Simulation summary

When TlSbF6 (space group R-3m) is calculated with r2SCAN, the gap slope with pressure is -247 meV/GPa, the theoretical gap slope with log volume is 5.18 eV, the theoretical least direct gap slope with log volume is 4.54 eV and the hydrostatic bulk modulus is 20.9 GPa. We ran r2SCAN+rVV10 on RbHoSe2 (space group R-3m) (remark: 4f levels left out) and found that its gap slope with pressure is -56.0 meV/GPa, its theoretical gap slope with log volume is 2.39 eV, its theoretical least direct gap slope with log volume is 2.33 eV and its hydrostatic bulk modulus is 42.8 GPa. When CoSc2O4 (space group Fd-3m) is calculated with r2SCAN+U, the gap slope with pressure is -8.5 meV/GPa, the theoretical gap slope with log volume is 1.41 eV, the theoretical least direct gap slope with log volume is 1.38 eV, the log moment slope with log volume is 0.04 and the hydrostatic bulk modulus is 165 GPa. We ran r2SCAN+rVV10 on Cs3ScSb2 (space group Ibam) and found that its gap slope with pressure is 133 meV/GPa, its theoretical gap slope with log volume is -1.81 eV, its theoretical least direct gap slope with log volume is -1.81 eV and its hydrostatic bulk modulus is 13.6 GPa. When BiCuP2Se6 (space group R-3) is calculated with r2SCAN+rVV10, the gap slope with pressure is -9.9 meV/GPa, the theoretical gap slope with log volume is 0.23 eV, the theoretical least direct gap slope with log volume is 0.02 eV and the hydrostatic bulk modulus is 22.9 GPa. When Ag2CuAsS4 (space group I-4) is calculated with r2SCAN, the gap slope with pressure is 37.5 meV/GPa, the theoretical gap slope with log volume is -2.44 eV, the theoretical least direct gap slope with log volume is -2.38 eV and the hydrostatic bulk modulus is 65.1 GPa. When ScTiSbO6 (space group P-31c) is calculated with r2SCAN, the gap slope with pressure is 8.3 meV/GPa, the theoretical gap slope with log volume is -1.44 eV, the theoretical least direct gap slope with log volume is -1.30 eV and the hydrostatic bulk modulus is 174 GPa. When Rb2Ag2GeS4 (space group C2/c) is calculated with r2SCAN+rVV10, the gap slope with pressure is 20.8 meV/GPa, the theoretical gap slope with log volume is -0.50 eV and the hydrostatic bulk modulus is 24.1 GPa.